HSE06 run on zinc-blende BAs, N interstitial, charge -1 (remark: from a small supercell, whose images affect the defect strongly; rough, as it relaxed to another structure than r2SCAN's; that move may be an artifact of one k-point; rough, as its distortion may be an artifact of one k-point) finished: distance between N and its nearest B neighbour = 1.39 Å, distance between N and its nearest As neighbour = 1.72 Å, N–As distance to the 2nd nearest As atom = 2.29 Å, N–B distance to the 2nd nearest B atom = 2.52 Å
r2SCAN-D4//ωB97X-D3(BJ) run on gas-phase reaction MoH2Cp2 + Si(NH2)3 → MoHCp2 + SiH(NH2)3, second reactant: a molecular model of a K centre, which is a threefold Si with an unpaired electron; surface modeled: silicon nitride (remark: not checked against measurements) finished: enthalpy of activation at 298 K (doublet pathway, from separated reactants) = -36.2 kJ/mol
rev-vdW-DF2 run on CH3C(CH)CH2 adsorbed on Si-terminated hexagonal MoSi2(10-11) finished: shortest adsorbate-to-substrate C–Si bond distance = 1.88 Å, shortest adsorbate-to-substrate C–Mo bond distance = 2.62 Å, maximum C-C bond length within the adsorbate = 1.50 Å
HSE06-D3(BJ)//r2SCAN+rVV10 run on amorphous HfO2 surface with an OH density of 6.7 nm⁻², inhibitor layer of pivalic acid (bound by tBuCOOH + OH* → C5H9O2* + H2O), 1.19 nm² cell (remark: r2SCAN+rVV10 missed its lab check on layers' densities and losses; one patch of a glass that a learned potential made) finished: saturation coverage, until sites run out or further molecules gain over 1.0 eV less than the first = 3.3 molecules per nm²